Relaxed structures from a DFT study of the reaction HCl* → Cl* + H* on Si-terminated tetragonal WSi2(112) precovered with 12.1 F per nm²

They can include metastable forms and reference structures, such as a clean host or a free molecule. Learned potentials proposed many of the starting structures, and made any amorphous part.

A slab (F15Si60W24), relaxed in rev-vdW-DF2 with the first 48 atoms held:
99
Lattice="12.8777 0 0 -3.2607 9.6582 0 0 0 25" pbc="T T F"
Si 3.079 3.092 6
Si 9.518 3.092 6
Si -0.154 6.311 6
Si 6.285 6.311 6
Si 3.051 9.531 6
Si 9.49 9.531 6
Si 5.51 2.3 6.67
Si 11.949 2.3 6.67
Si 2.276 5.519 6.67
Si 8.715 5.519 6.67
Si -0.957 8.739 6.67
Si 5.482 8.739 6.67
W 1.479 1.485 7.322
W 7.918 1.485 7.322
W 4.685 4.705 7.322
W 11.124 4.705 7.322
W 1.451 7.924 7.322
W 7.89 7.924 7.322
Si 3.887 0.671 7.973
Si 10.326 0.671 7.973
Si 0.654 3.89 7.973
Si 7.093 3.89 7.973
Si 3.86 7.109 7.973
Si 10.299 7.109 7.973
Si 3.085 3.098 8.643
Si 9.524 3.098 8.643
Si -0.148 6.317 8.643
Si 6.29 6.317 8.643
Si 3.057 9.537 8.643
Si 9.496 9.537 8.643
W 5.493 2.283 9.294
W 11.932 2.283 9.294
W 2.26 5.503 9.294
W 8.699 5.503 9.294
W -0.973 8.722 9.294
W 5.465 8.722 9.294
Si 1.462 1.468 9.946
Si 7.901 1.468 9.946
Si 4.668 4.688 9.946
Si 11.107 4.688 9.946
Si 1.435 7.907 9.946
Si 7.874 7.907 9.946
Si 3.893 0.676 10.616
Si 10.332 0.676 10.616
Si 0.66 3.896 10.616
Si 7.099 3.896 10.616
Si 3.866 7.115 10.616
Si 10.304 7.115 10.616
W 3.062 3.066 11.211
W -0.181 6.29 11.206
W 6.283 6.306 11.242
W 9.468 9.53 11.22
W 9.529 3.093 11.257
W 3.054 9.542 11.288
Si 11.941 2.31 11.887
Si 5.491 2.311 11.979
Si 2.283 5.497 11.982
Si 8.718 5.501 12.011
Si -0.976 8.736 11.964
Si 5.459 8.713 12.016
Si 7.966 1.502 12.541
Si 1.343 7.795 12.714
Si 7.859 7.941 12.671
Si 1.451 1.46 12.778
Si 4.652 4.679 12.762
Si 11.086 4.727 12.75
W 7.123 3.903 13.136
W 3.92 0.713 13.192
W 10.376 0.719 13.152
W 0.658 3.915 13.171
W 3.922 7.141 13.241
W 10.324 7.196 13.202
Si 3.069 3.127 13.755
Si 6.361 6.237 13.805
Si -0.186 6.292 13.809
Si 2.837 9.275 13.816
Si 9.443 9.555 13.77
Si 9.354 2.968 13.883
Si 12.066 2.346 14.497
Si 5.188 1.842 15.012
Si 8.665 6.518 14.988
F -0.232 9.296 15.043
F 6.71 0.912 15.125
F 6.105 3.243 15.08
F 2.766 6.016 15.173
F 6.048 9.286 15.207
Si -1.577 8.282 15.302
Si 1.638 4.769 15.382
Si 5.003 8.005 15.436
F 8.793 5.225 15.946
F 11.934 2.261 16.098
F 8.304 7.656 16.075
F -2.444 9.397 16.124
F 2.508 3.764 16.317
F 5.778 6.952 16.379
F 4.71 1.72 16.517
F 0.667 5.389 16.493
F -1.07 7.389 16.523
F 3.959 8.55 16.526
